Calculated properties

When Ni6Pt [R-3, #148] is calculated with PET-OMat-S (machine-learned potential), the elastic constant C44 is 73.62 GPa, the Poisson's ratio (Hill average) is 0.318, the longitudinal speed of sound in a polycrystal is 5.349 km/s, the transverse speed of sound in a polycrystal is 2.763 km/s and the elastic Debye temperature is 407.4 K.
We ran PET-OMat-S (machine-learned potential) on SSe4Sr5 [I4/mmm, #139] and found that its elastic constant C44 is 22.21 GPa, its Poisson's ratio (Hill average) is 0.221, its longitudinal speed of sound in a polycrystal is 4.277 km/s, its transverse speed of sound in a polycrystal is 2.559 km/s and its elastic Debye temperature is 269.5 K.
When Co3Pd3Ni [R3m] is calculated with EAM (force field), the elastic constant C44 is 50.50 GPa, the Poisson's ratio (Hill average) is 0.352, the longitudinal speed of sound in a polycrystal is 4.960 km/s, the transverse speed of sound in a polycrystal is 2.368 km/s and the elastic Debye temperature is 337.7 K.
When Co4NiPd3 [P-6m2, #187] is calculated with EAM (force field), the elastic constant C44 is 44.10 GPa, the highest zone-centre vibration of the computed cell is 271.6 cm⁻¹, the energy of mixing from CoNi and CoPd in the P-6m2 structure is 13.64 meV/atom, the Poisson's ratio (Hill average) is 0.359, the longitudinal speed of sound in a polycrystal is 4.849 km/s and the transverse speed of sound in a polycrystal is 2.274 km/s.